DFT (r2SCAN) predicts that RhGe on 4H-SiC(000-1) has an interfacial energy per unit area (γ_int) of 1.53 J/m^2.